First-principles data

Li3SeH (Pm-3m, cubic), +1% biaxial strain parallel to (111); PET-OMat-S+D3(BJ) (machine-learned potential); strain energy per atom 0.799 meV/atom; average in-plane stress (tensile positive) 1.117 GPa
antiperovskite Ca3SnO (Pm-3m), -1.5% biaxial strain in the (110) plane; OFR2; strain energy per atom 5.289 meV/atom; average in-plane stress (tensile positive) -2.340 GPa
CdZn3SnO6 (R3m, rhombohedral), shear strain of +4.5% between the [1-100] and [0001] directions; r2SCAN meta-GGA; strain energy per atom 2.578 meV/atom; τ_shear 1.461 GPa
CsPdO6Br (P312, trigonal), +0.75% biaxial strain parallel to (11-20); vdW-DF-cx; strain energy per atom 0.486 meV/atom; average in-plane stress (tensile positive) 0.712 GPa
TiCoNi2 (P4/mmm, tetragonal), +1% biaxial strain parallel to (001); SevenNet-l3i5 (machine-learned potential); strain energy per atom 1.823 meV/atom; average in-plane stress (tensile positive) 2.445 GPa
Sn9Si2C (P3m1, trigonal), -2.4% strain applied along the [1-100] axis; PET-MAD-S 1.6 (machine-learned potential); strain energy per atom 2.913 meV/atom; uniaxial stress (+ tensile, − compressive) -1.364 GPa
AlN (F-43m), +4.5% shear strain between [110] and [001]; PET-MAD-S 1.6 (machine-learned potential); strain energy per atom 12.87 meV/atom; τ_shear 8.720 GPa
YSc2Hf3N6 (C2/m, monoclinic), +3% biaxial strain parallel to (010); PET-OMAD-S (machine-learned potential); strain energy per atom 30.32 meV/atom; average in-plane stress (tensile positive) 13.21 GPa
Sr2Ta2O7 (Cmc21), +1.5% uniaxial strain along [010]; r2SCAN meta-GGA; strain energy per atom 1.359 meV/atom; uniaxial stress (+ tensile, − compressive) 2.388 GPa
Rb2K2ZnP2 (R-3m), +3.6% uniaxial strain along [1-100], other dimensions held; PET-OMat-S (machine-learned potential); strain energy per atom 3.413 meV/atom; uniaxial stress (+ tensile, − compressive) 0.770 GPa
BeO (P42/mnm), +0.5% biaxial strain in the (001) plane; PET-OMAD-S+D3(BJ) (machine-learned potential); strain energy per atom 0.429 meV/atom; average in-plane stress (tensile positive) 1.950 GPa
Ag4In4Se5S3 (P1, triclinic), (001)-plane biaxial strain: +2%, cell clamped out of plane; DFT (PBEsol); strain energy per atom 7.555 meV/atom; average in-plane stress (tensile positive) 2.288 GPa
Mg2Cu3SbO6 (R-3c), -2.4% biaxial strain in the (10-10) plane; DFT (PBEsol); strain energy per atom 15.80 meV/atom; average in-plane stress (tensile positive) -8.473 GPa
Ga3AlAs3Sb (R3m), +1.2% biaxial strain in the (0001) plane; GFN1-xTB (tight binding); strain energy per atom 2.458 meV/atom; average in-plane stress (tensile positive) 1.309 GPa
stannite Cu2ZnSiTe4 (I-42m), +3% uniaxial strain along [110]; r2SCAN meta-GGA; strain energy per atom 5.292 meV/atom; uniaxial stress (+ tensile, − compressive) 2.087 GPa
Ni3In4Sn (P4mm, tetragonal), +1.5% strain applied along the [110] axis; SevenNet-0 (machine-learned potential); strain energy per atom 0.606 meV/atom; uniaxial stress (+ tensile, − compressive) 0.697 GPa
Zn2Hg2SSe3 (P3m1, trigonal), +0.8% biaxial strain parallel to (0001); r2SCAN meta-GGA; strain energy per atom 0.947 meV/atom; average in-plane stress (tensile positive) 0.759 GPa
Ba2In5Al3 (P-4m2, tetragonal), -0.75% biaxial strain parallel to (001); MACE-MPA-0 (machine-learned potential); strain energy per atom 0.510 meV/atom; average in-plane stress (tensile positive) -0.401 GPa
C2H6N10S2 (P-1), +0.5% biaxial strain in the (001) plane; r²SCAN+D3(BJ); strain energy per atom 0.071 meV/atom; average in-plane stress (tensile positive) 0.233 GPa
TiNb3Co7Cu (R3m, rhombohedral), -4.5% strain applied along the [11-20] axis; MACE-MPA-0 (machine-learned potential); strain energy per atom 18.04 meV/atom; uniaxial stress (+ tensile, − compressive) -10.18 GPa
In2PAs (Pm, monoclinic), +0.5% biaxial strain parallel to (100); r2SCAN meta-GGA; strain energy per atom 0.482 meV/atom; average in-plane stress (tensile positive) 0.594 GPa
TiBr2Cl (Amm2, orthorhombic), +1% biaxial strain parallel to (100); rev-vdW-DF2; strain energy per atom 0.260 meV/atom; average in-plane stress (tensile positive) 0.240 GPa
VP4 (vanadium tetraphosphide) (C2/c, monoclinic), +0.5% biaxial strain parallel to (100); PET-MAD-S 1.6 (machine-learned potential); strain energy per atom 0.500 meV/atom; average in-plane stress (tensile positive) 1.037 GPa
CF2OS (P2_1/c, monoclinic), -2.25% biaxial strain parallel to (010); rVV10; strain energy per atom 1.385 meV/atom; average in-plane stress (tensile positive) -0.701 GPa